Calculated properties

La3Sb2Se3 in I4/mmm
functional: r2SCAN meta-GGA
formation enthalpy: -1.89 eV per atom

Ta3Zn2N2 in P63/mmc
functional: r2SCAN meta-GGA
formation enthalpy: -0.67 eV per atom

Bi2Mg6O9 in P-1
functional: r2SCAN+U
formation enthalpy: -2.51 eV per atom

V4AlSi2As5 in Cmm2
functional: r2SCAN meta-GGA
formation enthalpy: -0.31 eV per atom

CsNa2TlHfO4 in Ima2
functional: r2SCAN+rVV10
formation enthalpy: -2.11 eV per atom

Cs2Rh4SiAs3 in Amm2
functional: r2SCAN meta-GGA
formation enthalpy: -0.71 eV per atom

RaAgBiTe3 in Cmcm
functional: r2SCAN+rVV10
formation enthalpy: -0.83 eV per atom

CaMgW2O8 in P21/c
functional: PBE0
formation enthalpy: -2.52 eV per atom

RbInHfO4 in Pm
functional: r2SCAN meta-GGA
formation enthalpy: -2.60 eV per atom

1T-palladium ditelluride
functional: rev-vdW-DF2
formation enthalpy: -0.34 eV per atom
observed: formation enthalpy = -75.75 kJ/mol (298.15 K, solution calorimetry)

GaSiSe in R-3m
functional: vdW-DF-cx
formation enthalpy: -0.36 eV per atom

Ta5Ni13Pd2 in I4/m
functional: r2SCAN meta-GGA
formation enthalpy: -0.34 eV per atom

VAl in P4/mmm, NM calculation
functional: r2SCAN meta-GGA
formation enthalpy: -0.28 eV per atom

ZnGe2I6 in Cm
functional: r2SCAN meta-GGA
formation enthalpy: -0.40 eV per atom

Mg2NiIrAl in I4mm
functional: r2SCAN meta-GGA
formation enthalpy: -0.49 eV per atom

NaCaLaWO6 in P21
functional: r2SCAN meta-GGA
formation enthalpy: -2.97 eV per atom